Formula  Symmetry  Case  Functional  Remark  Result
wurtzite GaN with 16.7% La on the cation sublattice  -  (0001) film at -1% biaxial strain, one quasi-random Ga40La8N48 cell, uniform polarization reversal through the layered hexagonal structure  r²SCAN+rVV10  this method missed its lab check; real films switch at far lower fields  intrinsic coercive field from the path's steepest slope (forward) 45.8 MV/cm; intrinsic coercive field from the path's steepest slope (backward) 44.2 MV/cm
monoclinic (P21/c) ZrO2 with Al on 6.25% of the cation sites and Ta on 6.25% of the cation sites  -  clamped to the polar phase's (001) plane at -2% biaxial strain, in its own lowest orientation, one quasi-random Zr28Al2Ta2O64 cell  DFT (LDA)  not checked against measurements  mean static permittivity (at fixed strain) 19.1; static permittivity normal to the film (at fixed strain, with its long axis along the film's normal and its twofold axis in the film's plane) 16.0; mean optical permittivity 5.30; lowest principal static permittivity (at fixed strain) 15.8; middle principal static permittivity (at fixed strain) 20.3; highest principal static permittivity (at fixed strain) 21.0
gaseous ZrMe(OMe)⁺  -  doublet, cation of: methoxo(methyl)zirconium  ωB97X-D3(BJ)  -  Hirshfeld charge on the Zr atom 1.08 e; Hirshfeld charge on the methyl ligand -0.07 e; Hirshfeld charge on the methoxo ligand -0.01 e; Hirshfeld spin population on the Zr atom 0.97; Hirshfeld spin population on the methyl ligand 0.02; Hirshfeld spin population on the methoxo ligand 0.01
bare Ir(111)  -  reaction BH3 → BH2* + H* (dissociative adsorption), 1.02 nm² cell  r²SCAN+rVV10  -  zero-point correction to the adsorption energy before reaction 0.00 eV
Si(111), with one F on each top Si atom  -  etch step (*Si)SiF3 + HF(g) → *SiH + SiF4(g) (HF breaking the last Si-Si back bond; once the site has reacted with 2 F2), 1.15 nm² cell  ωB97M-V//r²SCAN+rVV10  not checked against measurements; an adsorbed atom starts beneath the surface  adsorption energy before reaction (negative if bound) -0.27 eV; reaction energy (from the separated reactants to the separated products) -1.94 eV; reaction energy (from the separated reactants to the adsorbed products, before desorption) -2.26 eV; desorption energy of the gaseous product 0.32 eV
NH3 adsorbed on the clean α-Al2O3(0001) surface  -  coverage 0.73 per nm², intact  r²SCAN+rVV10  -  shortest bond from adsorbate N to surface Al 1.97 Å; largest change in N-H bond length on adsorption 0.003 Å
wurtzite GaN with 8.33% Y on the cation sublattice  -  (0001) film at +1% biaxial strain, one quasi-random Ga44Y4N48 cell, uniform polarization reversal through the layered hexagonal structure  HSE06 on r²SCAN+rVV10 geometries  not checked against measurements  switching barrier 463.0 meV per formula unit
wurtzite GaN with 16.7% In on the cation sublattice  -  (0001) film at -1% biaxial strain, one quasi-random Ga40In8N48 cell  DFT (LDA)  not checked against measurements  electromechanical coupling kt² 1.6 %
the reaction MoOF2* → MoOF* + F* on Mo(321)  -  -  rev-vdW-DF2  this method puts whole depositions too far uphill  reaction energy (each species adsorbed separately) -0.74 eV
fcc Rh  -  vacancy-mediated molybdenum diffusion on the rhodium sublattice, path: the lowest for long-range travel  RPBE  -  migration barrier 1.91 eV
halite-type Al0.75Sc0.25N with gadolinium replacing 16.7% of the host cations  -  stress-free, one quasi-random Al28Sc12Gd8N48 cell  DFT-PBEsol  not checked against measurements  lattice constant a 4.363 Å
gaseous PtO2⁺  -  doublet, cation of: platinum dioxide  B2GP-PLYP-D3(BJ)//ωB97X-D3(BJ)  -  electronic energy of the quartet relative to the doublet 0.10 eV
isolated B⁰–C⁰ atom pair  -  lowest electronic state found, head-on collision, by centre-of-mass energy  scalar-relativistic Hartree-Fock  not checked against measurements  distance of closest approach (at 1000 eV) 0.1772 Å; distance of closest approach (at 3000 eV) 0.0879 Å
aqueous conversion of [Ru(H2P2O7)(H2O)5]⁺ (octahedral, doublet, ligand bound by 1 phosphoryl O, protonated at phosphoryl O ×2) to [Ru(H2P2O7)(H2O)4]⁺ (octahedral, doublet, ligand bound by 2 phosphoryl O, protonated at phosphoryl O ×2)  -  balanced by liquid water; ligand, in any protonation state: pyrophosphate  ωB97M-V/SMD//B3LYP-D4 with no outer waters  not checked against measurements  standard Gibbs energy change at 25 °C -17.2 kJ/mol
diamond (C)  -  hydrogen interstitial (H_i), charge 0, spin 1/2, about D3d symmetry, nucleus: C with 4 C at 1.48 to 1.55 Å, 1.48 Å from the atom with the most spin, mean of 6 alike  DFT-HSE06  -  isotropic ¹³C hyperfine coupling a -16.3 MHz; axial ¹³C hyperfine coupling b (A∥ = a + 2b) 0.63 MHz; net spin on the atom (in its Voronoi cell) -0.005 electrons; net s spin on the atom (in its PAW sphere) -0.003 electrons; net p spin on the atom (in its PAW sphere) -0.011 electrons
alpha-quartz SiO2  P3221  carbon–vacancy complex (CSi–VO), charge +1, spin 1/2, about C1 symmetry, nucleus: C with 3 O at 1.27 to 1.28 Å, part of the defect, 3.67 Å from the atom with the most spin  r²SCAN on HSE06 geometries  this charge is never the stable one; in a test radical the isotropic part was over 25% off the all-electron value  isotropic ¹³C hyperfine coupling a -0.57 MHz; axial ¹³C hyperfine coupling b (A∥ = a + 2b) 0.64 MHz
wurtzite Zn0.67Mg0.33O with 8.33% Ca on the cation sublattice  -  stress-free, one quasi-random Zn28Mg16Ca4O48 cell  r²SCAN+rVV10  -  effective coordination number of Zn 4.0; mean bond length of Zn 1.976 Å; effective coordination number of Mg 4.0; mean bond length of Mg 1.968 Å; effective coordination number of Ca 4.0; mean bond length of Ca 2.192 Å
an interstitial H2 molecule in amorphous In-Ga-Zn oxide (In:Ga:Zn = 5:1:6)  -  mean over sites beside voids, Fermi level at the conduction band minimum, against H2 gas  HISS  a learned potential made the glass; not checked against measurements  formation energy (charge 0, where H2 stays whole) 0.21 eV
gas-phase reaction As(OiPr)3 → AsH(OiPr)2 + Me2CO  -  -  PBE0-D3(BJ)  not checked against measurements  reaction enthalpy at 298 K 95.4 kJ/mol; reaction entropy at 298 K and 1 bar 191 J/(mol K)
amorphous InZnO_x (In/Zn = 5/1)  -  O atom (bonded to 1 In and 2 Zn at 1.86 to 2.04 Å), defect-free, quenched sample 2  LAK on r²SCAN geometries  such values missed their lab check; a learned potential made the glass  quadrupole coupling C_Q of ¹⁷O 4.62 MHz
the reaction Ru(cyclo[CCHCHCHCH])(Cp)* → Ru(Cp)* + cyclo[CCHCHCHCH]* on Al-terminated RuAl(100)  -  -  optB88-vdW//rev-vdW-DF2  this method puts whole depositions too far uphill  reaction energy (each species adsorbed separately) -0.06 eV
Nb2B3  Cmcm  r2SCAN structure, axes c < a < b  r²SCAN + spin-orbit coupling  -  product ρλ of resistivity and mean free path (constant mean free path, along a) 10.8 ×10⁻¹⁶ Ω m²; product ρλ of resistivity and mean free path (constant mean free path, along b) 14.6 ×10⁻¹⁶ Ω m²; product ρλ of resistivity and mean free path (constant mean free path, along c) 8.63 ×10⁻¹⁶ Ω m²; product ρλ of resistivity and mean free path (constant mean free path, from the conductivity's mean over directions) 10.8 ×10⁻¹⁶ Ω m²
amorphous In-Ga-Zn oxide (In:Ga:Zn = 5:1:3)  -  O atom (neighbours Zn at 2.11 Å (which has 4 O), In at 2.12 Å (5 O), Zn at 2.20 Å (5 O), In at 2.32 Å (5 O); 2.54 Å from the defect) at an O vacancy (charge +2; the missing O was bonded to 3 In; nearest metals In at 2.3 Å, In at 2.6 Å, In at 2.6 Å, Zn at 2.9 Å and In at 2.9 Å)  r²SCAN with half a core hole  such values missed their lab check; a learned potential made the glass  shift of the onset of the O K-edge absorption (relative to the same atom without the defect) -0.45 eV; shift of the centroid of the O K-edge absorption (relative to the same atom without the defect) -0.01 eV
gas-phase dissociative ionization e⁻ + MgCl(OSiMe3) → MgCl + OSiMe3⁺ (rearranged) + 2 e⁻  -  -  ωB97M-V//ωB97X-D3(BJ)  not checked against measurements  thermochemical threshold energy at 0 K 10.91 eV
bare TiN(100)  -  reaction Mo(PhEt)2 → C16H19Mo* + H* (by C-H scission, on the surface's metal atoms; Mo(PhEt)2 = bis(ethylbenzene)molybdenum), 1.16 nm² cell, gas at 10 Pa  transition-state theory on r²SCAN+rVV10  this method missed its lab check on sticking probabilities; a structure isn't fully relaxed; crowded by its periodic images  log10 of the reverse rate constant in s⁻¹ (250 °C) 11.1; log10 of the reaction probability per collision (250 °C) -4.4
Si0.5Ge0.5(100)-(2×1) slab whose dimer atoms each carry one H  -  Cl atom (bonded to Si of the surface) of reacted ClF3 (split into Cl (on Si) and 3 × F (on Si)), coverage 0.82 per nm²  r²SCAN+rVV10  one random arrangement of the alloy; other products may be lower  bond length Cl-Si (to the surface) 2.07 Å; height above the adsorbate-free surface's top heavy atom 2.2 Å
amorphous InZnO_x (In/Zn = 1/3)  -  O atom (bonded to 4 Zn at 1.89 to 2.08 Å), defect-free, quenched sample 2  LAK on r²SCAN geometries  such values missed their lab check; a learned potential made the glass  quadrupole coupling C_Q of ¹⁷O -1.81 MHz
gas-phase dissociative ionization e⁻ + MoO2Cl(OiPr) → MoO2(OiPr) + Cl⁺ + 2 e⁻  -  -  B2GP-PLYP-D3(BJ)//ωB97X-D3(BJ)  not checked against measurements  thermochemical threshold energy at 0 K 17.34 eV
a-Si3N4 with 4.3 NH2/nm² and 4.3 NH/nm²  -  F atom (in C2F3O2; bonded to C; one of 3 alike) of reacted CF3COOH (split into C2F3O2 (on Si) and H (on N)), coverage 0.86 per nm²  PBEsol ΔSCF on r²SCAN+rVV10 geometries  not checked against measurements; one small patch, and a learned potential made the glass; the surface is metastable, as it has a lower form; other products may be lower  core-level F 1s binding-energy shift (relative to F bonded to C in gaseous CF3COOH) -1.73 eV
monoclinic ZrO2  -  rhodium at the zirconium position (RhZr), net spin 1 μB at charge -2 and 0 μB at charge -3  DD-r²SCAN  one charge is never the lowest (negative U); such barriers missed their lab check, and real ones can be far lower  classical capture barrier from the configuration-coordinate curves (electron capture at charge -2) 0.11 eV; Marcus capture barrier (electron capture at charge -2) 0.09 eV
TiSi2  Cmcm  Si vacancy, site of multiplicity 4 and symmetry m2m, lowest such form found  PBEsol + dilute-defect thermodynamics with r²SCAN vibrations  the same calculation in r2SCAN missed its lab check on diffusion in compounds  log10 of the equilibrium concentration per lattice site at 400 °C (stoichiometric crystal) -7.6; log10 of the equilibrium concentration per lattice site at 400 °C (0.2 at.% excess Si) -10.3; log10 of the equilibrium concentration per lattice site at 400 °C (0.2 at.% excess Ti) -3.4
elementary step HCHO* → CH2* + O* on EtCp-covered Ru(0001) (1.9 EtCp nm⁻²)  -  1.59 nm² cell  rev-vdW-DF2  this method missed its lab check on clean surfaces' barriers; any barrier to entering the layer is left out  energy of the transition state relative to the gas-phase reactant -0.40 eV